According to HSE06 on r2SCAN geometries, an O atom (bonded to 4 In at 2.12 to 2.40 Å) in amorphous phase of In-Ga-Zn-O with 4:1:1 cation stoichiometry (pristine, quenched model 4) (remark: such values missed their lab check; a learned potential made the glass) has a quadrupole coupling C_Q of ¹⁷O of 2.67 MHz.
According to LAK on r2SCAN geometries, an O atom (bonded to 1 In, 1 Ga and 2 Zn; 3.82 Å from the defect) at an O vacancy (charge 0; the missing O was bonded to 1 In and 3 Zn; nearest metals In at 1.6 Å, Zn at 1.8 Å, Zn at 2.3 Å, Zn at 2.4 Å and Ga at 3.6 Å) in amorphous phase of In-Ga-Zn-O with 1:1:2 cation stoichiometry (remark: such values missed their lab check; a learned potential made the glass) has a quadrupole coupling C_Q of ¹⁷O of 1.91 MHz.